WNb₃CN₂ in Imm2 | PBEsol | Debye temperature derived from elastic moduli 606.3 K
CaPtSiGe2 in I4mm, +2.4% biaxial strain in the (110) plane, other dimensions held | r2SCAN | wavenumber of the lowest-lying optical phonon at the Brillouin zone centre (negative if imaginary) 94.43 1/cm
TiAu₂F₆ in P3̄1m | MS2 | enthalpy of formation -1.91 eV per atom
Al₆PAs₃Sb₂ in P4̄m2 | PET-OMat-S (machine-learned potential) | K0 62 GPa
In₃V₂ in C2/m | r2SCAN | electronic density of states near the Fermi level (within about 0.2 eV) 0.516 states/eV per atom
PdTiZr in P4/mmm | optB86b-vdW | enthalpy of formation -0.46 eV per atom
AgPt₇ in Fm3̄m | WC | electronic density of states near the Fermi level (within about 0.2 eV) 1.259 states/eV per atom
B2NP in P-4m2, at 2 GPa | optB86b-vdW (remark: without LO-TO splitting) | highest optical phonon frequency at Γ 907 1/cm